Calculated properties

monoclinic BiO$_{2}$ in C2/c, O vacancy (Vac$_{O}$) diffusion, ion charge: -2, path: the easiest that leads in all three directions by r²SCAN on a learned potential's paths => migration barrier in all three directions 1.04 eV
hexagonal GdAgSi in P-62m, Gd vacancy (Vac$_{Gd}$) diffusion, path: the easiest that leads in all three directions by r²SCAN on a learned potential's paths => migration barrier in all three directions 3.18 eV
Bi2CuO4 in P4/ncc, Cu migration by the vacancy mechanism, charge: 2, path: the easiest that leads in all three directions by r²SCAN on a learned potential's paths => migration barrier in all three directions 3.34 eV
ThSi2-type YSi$_{2}$, Si vacancy (Vac$_{Si}$) diffusion, path: the easiest that leads in all three directions by r²SCAN on a learned potential's paths => migration barrier in all three directions 0.13 eV
Sr3SmRhO6 in R-3c, Sr migration by the interstitial mechanism, charge: 2, path: the easiest that leads in all three directions by r²SCAN on a learned potential's paths => migration barrier in all three directions 1.50 eV
rock-salt BaSe in Fm-3m, Se migration by the interstitial mechanism, path: the easiest that leads in all three directions by r²SCAN+rVV10 on a learned potential's paths => migration barrier in all three directions 0.30 eV
InAlSb2 in P-4m2, Al migration by the interstitial mechanism, charge: 3, path: the easiest that leads in all three directions by r²SCAN+rVV10 on a learned potential's paths => migration barrier in all three directions 0.76 eV
V3Te4 in C2/m, Te migration by the vacancy mechanism, path: the easiest that leads in all three directions by r²SCAN on a learned potential's paths => migration barrier in all three directions 1.75 eV
orthorhombic ordered Mg$_{0.5}$Cd$_{0.5}$Te in Pmc2$_{1}$, interstitial Mg diffusion, ion charge: 2, path: the easiest that leads in all three directions by r²SCAN+rVV10 on a learned potential's paths => migration barrier in all three directions 0.49 eV
rhombohedral ScHfN$_{2}$ in R-3m, interstitial N diffusion, path: the easiest that leads in all three directions by r²SCAN on a learned potential's paths => migration barrier in all three directions 1.22 eV